Computed values

compound  system  method  remark  result
clean Ru(0001)  surface Ru atom (bonded to 9 Ru, and to C of the adsorbate; level with the adsorbate-free surface's top heavy atom; one of 3 alike) beside reacted HfCp2Me2 (split into C11H13Hf (on Ru) and CH3 (on Ru)), adsorption density 0.99 nm⁻²  PBEsol ΔSCF on r2SCAN+rVV10 geometries  its lab check passed, but had no case like this; other products may be lower  core-level Ru 3d5/2 binding energy (from the Fermi level, calibrated to one measured line) 279.80 eV; core-level Ru 3d5/2 binding-energy shift (relative to the substrate's own line) -0.19 eV
clean RuAl(110) surface  surface Ru atom (bonded to H, 6 Al and 4 Ru, and to C and B of the adsorbate; 0.1 Å above the adsorbate-free surface's top heavy atom; one of 2 alike) beside intact adsorbed BMe3, adsorption density 1.00 nm⁻²  r2SCAN ΔSCF on r2SCAN+rVV10 geometries  its lab check passed, but had no case like this; its calibration, in a metal, may not carry over  core-level Ru 3d5/2 binding energy (from the Fermi level, calibrated to one measured line) 278.86 eV